Relaxed structures from a DFT study of Si on P's site at the Ga core of the 90° Shockley partial in GaP (F-43m)

They can include metastable forms and reference structures, such as a clean host or a free molecule. Learned potentials proposed many of the starting structures, and made any amorphous part.

The defect in the dipole's cell (Ga288P287Si, charge +1), relaxed in r2SCAN:
576
Lattice="18.8726 -18.9398 0.0166 21.1277 18.9398 -0.0294 0 0 15.4207" pbc="T T T"
P 19.649 -16.176 0.019
Ga 21.849 -15.368 0.024
P 15.074 -13.022 0.015
P 21.748 -13.008 0.015
Ga 17.305 -12.226 0.016
Ga 23.937 -12.173 0.007
P 10.561 -9.868 0.025
P 17.278 -9.862 0.009
P 23.919 -9.827 0.003
Ga 19.507 -9.072 0.007
P 19.546 -6.708 0.001
P 26.159 -6.705 -0.001
Ga 28.378 -5.957 0.019
Ga 21.772 -5.912 -0.001
Ga 8.317 -5.839 0.02
P 28.442 -3.591 0.013
P 34.84 -3.649 -0.007
P 8.305 -3.453 0.023
Ga 3.683 -2.755 0.023
Ga 1.071 0.402 0.026
P 34.081 2.709 0.006
P 7.315 2.883 0.004
Ga 22.562 3.565 -0.012
Ga 36.309 3.557 -0.007
P 16.028 5.898 -0.004
P 22.678 5.926 -0.005
P 29.428 5.861 0.035
Ga 18.245 6.691 -0.008
Ga 24.922 6.711 0.002
Ga 31.676 6.68 0.003
P 11.672 9.058 -0.01
P 18.285 9.052 0
P 24.967 9.081 0
Ga 13.881 9.815 0.023
Ga 20.499 9.856 -0.006
Ga 27.207 9.881 0.013
P 20.471 12.221 -0.008
P 27.205 12.261 -0.001
Ga 16.055 12.943 -0.007
Ga 22.689 13.018 -0.009
P 22.589 15.381 -0.016
Ga 18.133 16.146 -0.018
P 3.333 -0.398 0.088
Ga 7.597 0.567 0.111
Ga 29.411 3.473 0.089
P 13.857 12.16 0.067
Ga 30.664 -2.894 0.224
P 31.266 -0.601 0.752
P 33.333 -0.603 1.644
P 14.41 -0.378 1.847
Ga 10.504 0.651 1.764
P 16.328 -16.176 1.94
Ga 18.544 -15.372 1.946
P 18.429 -13.015 1.941
P 25.032 -12.945 1.93
Ga 13.915 -12.265 1.944
Ga 20.644 -12.221 1.942
P 13.913 -9.882 1.939
P 20.613 -9.862 1.933
P 27.216 -9.837 1.919
Ga 16.156 -9.08 1.938
Ga 22.824 -9.061 1.933
Ga 29.441 -9.131 1.928
P 29.435 -6.799 1.934
P 16.2 -6.707 1.936
P 22.857 -6.705 1.926
P 9.459 -6.645 1.948
Ga 11.729 -5.881 1.905
Ga 18.445 -5.919 1.929
Ga 25.073 -5.929 1.924
P 18.569 -3.554 1.927
P 25.167 -3.569 1.917
P 11.804 -3.516 1.851
Ga 33.757 -2.925 1.933
Ga 20.815 -2.751 1.916
Ga 27.382 -2.82 1.934
Ga 14.101 -2.735 1.898
P 27.705 -0.461 1.864
P 21.126 -0.397 1.894
Ga 16.683 0.389 1.884
Ga 23.394 0.408 1.85
Ga 37.764 0.407 1.898
P 16.988 2.743 1.907
P 4.075 2.774 1.937
P 23.684 2.76 1.904
P 10.461 2.953 1.913
Ga 32.837 3.428 1.934
Ga 19.22 3.546 1.909
Ga 25.968 3.523 1.915
Ga 12.698 3.629 1.911
Ga 6.222 3.661 1.939
P 32.792 5.83 1.923
P 19.341 5.907 1.919
P 26.048 5.896 1.923
P 12.743 5.966 1.919
Ga 14.962 6.699 1.926
Ga 21.567 6.713 1.92
Ga 8.359 6.771 1.886
P 14.979 9.044 1.945
P 21.613 9.078 1.923
P 28.335 9.062 1.941
Ga 17.184 9.834 1.928
Ga 23.843 9.876 1.924
P 17.153 12.19 1.93
P 23.828 12.245 1.92
Ga 19.352 12.996 1.92
Ga 26.062 13.053 1.925
P 19.245 15.357 1.908
Ga 21.44 16.165 1.908
P 21.121 18.527 1.912
Ga 9.44 -9.041 1.955
Ga 31.632 -6.056 2.038
P 4.867 -3.514 1.952
Ga 7.116 -2.684 1.966
Ga 4.477 0.425 1.992
Ga 28.306 6.67 1.966
P 6.819 -0.309 2.129
P 30.487 2.653 2.067
P 31.592 -3.718 2.173
Ga 29.858 0.365 2.375
P 11.262 -0.384 3.7
Ga 26.595 0.385 3.741
Ga 34.307 0.383 3.719
P 28.332 -3.765 3.849
P 21.892 -3.553 3.842
Ga 24.116 -2.762 3.839
Ga 10.729 -2.71 3.793
Ga 17.464 -2.747 3.849
P 17.739 -0.391 3.845
P 24.385 -0.405 3.81
P 36.606 -0.419 3.765
Ga 1.088 0.403 3.844
Ga 20.022 0.402 3.826
P 34.052 2.731 3.84
P 13.723 2.765 3.826
P 20.318 2.756 3.832
Ga 15.939 3.544 3.843
Ga 36.302 3.544 3.83
Ga 22.568 3.555 3.831
P 22.683 5.921 3.842
P 9.445 6.062 3.828
Ga 11.67 6.749 3.849
Ga 18.249 6.692 3.848
Ga 24.927 6.71 3.847
P 24.973 9.085 3.849
P 20.466 12.216 3.847
Ga 22.681 13.01 3.845
P 22.572 15.372 3.835
Ga 18.133 16.165 3.827
P 19.651 -16.178 3.872
Ga 21.85 -15.372 3.885
P 15.07 -13.034 3.867
P 21.743 -13.017 3.87
Ga 17.303 -12.236 3.866
Ga 23.938 -12.207 3.875
P 10.56 -9.877 3.878
P 17.281 -9.872 3.861
P 23.905 -9.86 3.862
Ga 12.801 -9.057 3.867
Ga 19.508 -9.078 3.86
Ga 26.112 -9.096 3.852
P 26.117 -6.759 3.853
P 12.83 -6.672 3.857
P 19.55 -6.715 3.852
Ga 28.339 -6.085 3.86
Ga 15.086 -5.887 3.859
Ga 21.772 -5.914 3.851
Ga 8.34 -5.797 3.881
P 34.848 -3.624 3.877
P 15.182 -3.511 3.86
P 8.352 -3.379 3.891
Ga 3.658 -2.765 3.868
P 3.328 -0.403 3.871
Ga 13.492 0.402 3.853
P 27.067 2.715 3.867
P 7.256 2.914 3.878
Ga 9.42 3.75 3.87
P 16.034 5.903 3.853
P 29.422 5.854 3.92
Ga 31.677 6.667 3.859
P 18.284 9.049 3.852
P 11.667 9.083 3.853
Ga 13.888 9.803 3.881
Ga 20.496 9.854 3.85
Ga 27.216 9.893 3.861
P 13.874 12.138 3.923
P 27.222 12.283 3.852
Ga 16.055 12.958 3.863
Ga 29.396 3.465 3.985
Ga 30.449 -2.921 4.102
Ga 7.724 0.618 4.173
P 29.878 -0.613 4.645
Ga 9.912 0.606 5.303
P 27.8 -0.602 5.509
P 33.428 -0.469 5.694
P 21.119 -0.395 5.75
Ga 23.36 0.419 5.747
Ga 37.741 0.394 5.705
P 10.508 2.854 5.718
P 21.136 18.537 5.741
P 16.304 -16.186 5.789
Ga 18.528 -15.386 5.798
P 18.42 -13.026 5.796
P 25.028 -12.964 5.814
Ga 13.95 -12.231 5.797
Ga 20.636 -12.231 5.798
P 13.933 -9.862 5.788
P 20.606 -9.87 5.789
P 27.212 -9.83 5.787
Ga 16.171 -9.07 5.785
Ga 22.815 -9.068 5.787
Ga 29.436 -9.114 5.801
Ga 9.441 -9.044 5.805
P 29.434 -6.777 5.808
P 16.213 -6.703 5.774
P 22.846 -6.714 5.781
P 9.453 -6.648 5.807
Ga 25.061 -5.951 5.78
Ga 18.454 -5.916 5.776
Ga 11.712 -5.843 5.79
P 4.807 -3.56 5.796
P 18.581 -3.554 5.763
P 25.134 -3.6 5.776
P 11.762 -3.448 5.794
Ga 27.345 -2.91 5.758
Ga 33.74 -2.834 5.79
Ga 7.022 -2.708 5.803
Ga 14.083 -2.692 5.808
Ga 20.823 -2.75 5.767
Ga 4.288 0.402 5.845
Ga 16.663 0.398 5.805
P 4.051 2.768 5.804
P 17.011 2.751 5.77
P 23.664 2.769 5.767
Ga 19.239 3.545 5.764
Ga 25.933 3.549 5.768
Ga 32.92 3.535 5.807
Ga 6.217 3.63 5.826
Ga 12.714 3.595 5.764
P 12.748 5.943 5.764
P 19.349 5.909 5.773
P 26.036 5.914 5.782
P 32.842 5.901 5.785
Ga 14.961 6.698 5.786
Ga 21.573 6.705 5.771
Ga 28.291 6.693 5.821
Ga 8.35 6.775 5.771
P 14.981 9.044 5.806
P 21.61 9.069 5.776
P 28.328 9.075 5.796
Ga 17.189 9.829 5.781
Ga 23.837 9.857 5.777
P 17.162 12.181 5.781
P 23.808 12.222 5.773
Ga 19.355 13.005 5.772
Ga 26.035 13.019 5.775
P 19.245 15.369 5.759
Ga 21.443 16.173 5.763
Ga 31.641 -6.044 5.863
P 31.611 -3.703 5.948
P 6.473 -0.39 5.891
P 14.367 -0.334 5.897
P 30.683 2.699 5.928
Ga 31.288 0.405 6.232
P 9.762 -0.39 7.441
Ga 10.409 -2.687 7.634
P 24.529 -0.4 7.617
Ga 26.84 0.391 7.577
Ga 34.546 0.367 7.576
P 19.635 -16.181 7.732
Ga 21.833 -15.374 7.74
P 15.077 -13.029 7.725
P 21.742 -13.012 7.728
Ga 17.307 -12.23 7.725
Ga 23.932 -12.177 7.726
P 10.56 -9.868 7.735
P 17.281 -9.866 7.715
P 23.916 -9.828 7.717
Ga 12.805 -9.067 7.714
Ga 19.508 -9.072 7.716
Ga 26.128 -9.046 7.71
P 12.849 -6.689 7.692
P 19.55 -6.708 7.707
P 26.157 -6.697 7.712
Ga 28.378 -5.956 7.728
Ga 8.268 -5.888 7.734
Ga 15.106 -5.912 7.702
Ga 21.774 -5.907 7.708
P 15.233 -3.55 7.687
P 28.442 -3.589 7.724
P 34.843 -3.648 7.704
P 8.181 -3.524 7.737
P 21.897 -3.542 7.698
Ga 3.663 -2.758 7.737
Ga 17.5 -2.76 7.694
Ga 24.125 -2.747 7.696
P 17.828 -0.41 7.677
P 36.756 -0.425 7.669
Ga 1.056 0.396 7.741
Ga 20.057 0.405 7.674
P 27.101 2.736 7.672
P 34.081 2.707 7.717
P 7.326 2.78 7.715
P 20.327 2.76 7.695
P 13.811 2.889 7.698
Ga 16.003 3.61 7.7
Ga 22.567 3.564 7.696
Ga 36.31 3.551 7.704
Ga 9.479 3.651 7.66
P 22.678 5.923 7.704
P 29.427 5.861 7.745
P 9.453 5.989 7.674
P 16.072 5.951 7.711
Ga 11.668 6.722 7.691
Ga 18.278 6.723 7.704
Ga 24.919 6.703 7.712
Ga 31.676 6.679 7.714
P 11.669 9.058 7.699
P 18.298 9.075 7.711
P 24.956 9.069 7.71
Ga 13.88 9.815 7.735
Ga 20.508 9.867 7.704
Ga 27.193 9.859 7.724
P 20.471 12.227 7.702
P 27.169 12.229 7.71
Ga 16.056 12.944 7.704
Ga 22.686 13.017 7.702
P 22.576 15.378 7.696
Ga 18.137 16.147 7.693
P 3.304 -0.404 7.803
Ga 7.568 0.394 7.804
Ga 29.41 3.472 7.798
P 13.857 12.161 7.778
Ga 30.665 -2.894 7.934
Ga 13.374 0.59 7.9
P 31.267 -0.601 8.462
Ga 11.167 0.595 9.003
P 33.335 -0.603 9.355
P 11.784 -3.441 9.504
P 25.034 -12.973 9.633
P 13.917 -9.888 9.64
P 20.612 -9.862 9.644
P 27.212 -9.838 9.627
Ga 16.16 -9.084 9.643
Ga 22.821 -9.057 9.643
Ga 29.437 -9.13 9.636
P 29.434 -6.798 9.644
P 16.207 -6.713 9.635
P 22.855 -6.7 9.636
Ga 18.449 -5.92 9.635
Ga 25.07 -5.923 9.637
Ga 11.72 -5.832 9.587
P 18.581 -3.555 9.629
P 25.165 -3.563 9.628
Ga 33.758 -2.925 9.644
Ga 27.381 -2.819 9.644
Ga 14.132 -2.709 9.593
Ga 20.823 -2.747 9.623
P 27.7 -0.459 9.572
P 14.642 -0.391 9.623
P 21.141 -0.393 9.597
Ga 16.835 0.395 9.629
Ga 23.403 0.411 9.558
Ga 37.77 0.405 9.619
P 4.066 2.764 9.645
P 10.55 2.839 9.551
P 17.038 2.758 9.625
P 23.687 2.763 9.616
Ga 32.837 3.427 9.645
Ga 25.969 3.524 9.627
Ga 6.229 3.619 9.612
Ga 19.251 3.557 9.628
Ga 12.713 3.676 9.604
P 32.792 5.829 9.633
P 19.358 5.917 9.631
P 26.049 5.897 9.635
P 12.762 6.002 9.631
Ga 14.979 6.72 9.638
Ga 21.578 6.717 9.633
Ga 8.353 6.769 9.587
P 21.615 9.08 9.634
Ga 17.192 9.846 9.64
Ga 23.842 9.872 9.637
P 17.157 12.199 9.642
P 23.819 12.239 9.634
Ga 19.356 13.002 9.633
Ga 26.049 13.041 9.641
P 19.247 15.361 9.623
Ga 21.443 16.167 9.626
P 21.131 18.529 9.642
P 16.326 -16.179 9.654
Ga 18.541 -15.374 9.661
P 18.428 -13.017 9.653
Ga 13.916 -12.27 9.651
Ga 20.641 -12.222 9.653
Ga 9.443 -9.036 9.667
P 9.458 -6.639 9.653
Ga 31.632 -6.056 9.749
P 4.837 -3.532 9.669
Ga 7.068 -2.691 9.707
Ga 4.451 0.41 9.717
Ga 28.307 6.671 9.677
P 14.988 9.062 9.657
P 28.336 9.063 9.652
P 30.485 2.653 9.777
P 31.592 -3.718 9.883
P 6.733 -0.334 9.855
Ga 29.855 0.365 10.084
P 11.331 -0.347 11.201
Ga 34.306 0.383 11.431
P 12.834 -6.672 11.527
P 15.206 -3.534 11.545
Ga 10.78 -2.649 11.487
P 24.383 -0.402 11.526
P 36.605 -0.419 11.481
Ga 13.541 0.377 11.524
Ga 26.593 0.386 11.454
P 13.736 2.761 11.514
Ga 15.942 3.545 11.543
Ga 36.301 3.544 11.543
Ga 22.578 3.56 11.55
Ga 9.457 3.701 11.468
P 9.456 6.03 11.502
Ga 11.667 6.759 11.549
Ga 18.133 16.166 11.541
P 19.654 -16.178 11.588
Ga 21.855 -15.375 11.59
P 15.069 -13.034 11.577
P 21.744 -13.018 11.581
Ga 17.302 -12.235 11.577
Ga 23.94 -12.21 11.567
P 10.561 -9.876 11.587
P 17.28 -9.871 11.571
P 23.905 -9.862 11.567
Ga 12.802 -9.056 11.558
Ga 19.507 -9.076 11.57
Ga 26.112 -9.096 11.559
P 26.116 -6.758 11.563
P 19.549 -6.713 11.563
Ga 28.338 -6.084 11.571
Ga 15.095 -5.901 11.557
Ga 21.771 -5.911 11.562
Ga 8.352 -5.779 11.588
P 28.331 -3.764 11.559
P 34.848 -3.622 11.589
P 21.891 -3.55 11.554
P 8.383 -3.361 11.593
Ga 3.664 -2.763 11.594
Ga 17.486 -2.753 11.553
Ga 24.115 -2.759 11.552
P 3.35 -0.4 11.626
P 17.835 -0.403 11.585
Ga 1.103 0.403 11.582
Ga 20.084 0.403 11.556
P 27.066 2.716 11.58
P 34.051 2.731 11.551
P 20.334 2.761 11.556
P 7.279 2.892 11.557
P 16.043 5.905 11.562
P 22.689 5.926 11.557
P 29.422 5.855 11.631
Ga 18.255 6.695 11.557
Ga 24.932 6.715 11.56
Ga 31.677 6.669 11.569
P 11.665 9.09 11.563
P 18.289 9.053 11.563
P 24.978 9.09 11.561
Ga 13.888 9.806 11.592
Ga 20.5 9.857 11.562
Ga 27.221 9.9 11.572
P 13.874 12.141 11.635
P 20.469 12.218 11.56
P 27.231 12.291 11.562
Ga 16.055 12.96 11.576
Ga 22.684 13.013 11.56
P 22.577 15.375 11.555
Ga 29.395 3.466 11.696
Ga 30.447 -2.921 11.812
Ga 7.776 0.595 11.821
P 29.876 -0.613 12.354
Ga 10.008 0.614 12.863
P 27.798 -0.603 13.22
P 33.424 -0.469 13.404
Ga 37.739 0.397 13.42
P 10.494 2.883 13.374
Ga 12.693 3.604 13.423
Ga 8.367 6.761 13.448
P 16.307 -16.183 13.502
Ga 18.531 -15.382 13.51
P 18.42 -13.023 13.508
P 25.036 -12.951 13.509
Ga 13.948 -12.226 13.504
Ga 20.637 -12.228 13.506
P 13.929 -9.856 13.49
P 20.605 -9.868 13.5
P 27.219 -9.84 13.488
Ga 16.169 -9.07 13.496
Ga 22.816 -9.069 13.493
Ga 29.437 -9.112 13.511
Ga 9.443 -9.039 13.515
P 29.433 -6.776 13.519
P 16.211 -6.705 13.485
P 22.845 -6.715 13.491
P 9.467 -6.643 13.509
Ga 25.06 -5.953 13.491
Ga 11.735 -5.872 13.469
Ga 18.452 -5.919 13.489
P 18.58 -3.557 13.481
P 25.132 -3.601 13.488
P 4.851 -3.537 13.512
P 11.81 -3.505 13.457
Ga 27.343 -2.911 13.469
Ga 20.824 -2.752 13.484
Ga 33.738 -2.834 13.501
Ga 7.092 -2.706 13.527
Ga 14.106 -2.745 13.487
P 14.43 -0.39 13.534
P 21.136 -0.398 13.49
Ga 16.707 0.392 13.501
Ga 23.371 0.42 13.473
P 16.994 2.746 13.481
P 4.074 2.774 13.509
P 23.669 2.77 13.486
Ga 19.229 3.545 13.481
Ga 32.919 3.536 13.518
Ga 25.937 3.552 13.483
Ga 6.231 3.652 13.48
P 12.747 5.95 13.463
P 19.345 5.907 13.486
P 26.039 5.917 13.495
P 32.842 5.902 13.495
Ga 14.959 6.697 13.488
Ga 21.572 6.708 13.484
Ga 28.293 6.697 13.533
P 14.981 9.043 13.516
P 21.614 9.072 13.488
P 28.332 9.08 13.507
Ga 17.188 9.827 13.491
Ga 23.844 9.867 13.489
P 17.162 12.179 13.492
P 23.824 12.234 13.485
Ga 19.355 13.004 13.485
Ga 26.055 13.037 13.488
P 19.246 15.368 13.473
Ga 21.444 16.174 13.478
P 21.133 18.537 13.461
Ga 31.641 -6.043 13.574
P 6.611 -0.367 13.64
Ga 4.369 0.415 13.581
P 30.682 2.699 13.638
P 31.609 -3.702 13.659
Ga 31.285 0.406 13.941
Si 10.67 -0.31 15.051
P 24.536 -0.403 15.337
Ga 26.844 0.39 15.291
Ga 34.54 0.369 15.285
Ga 9.491 3.683 15.33
Ga 12.807 -9.07 15.424
Ga 26.134 -9.056 15.414
P 12.848 -6.697 15.403
Ga 15.104 -5.917 15.417
P 15.224 -3.555 15.408
P 21.896 -3.547 15.414
Ga 17.489 -2.768 15.41
Ga 24.125 -2.75 15.41
Ga 10.616 -2.679 15.366
P 17.796 -0.414 15.409
P 36.746 -0.426 15.376
Ga 20.037 0.402 15.401
Ga 13.189 0.462 15.371
P 27.104 2.735 15.384
P 13.678 2.788 15.385
P 20.316 2.757 15.408
Ga 15.914 3.538 15.404
P 9.458 6.01 15.378
Ga 11.676 6.724 15.394
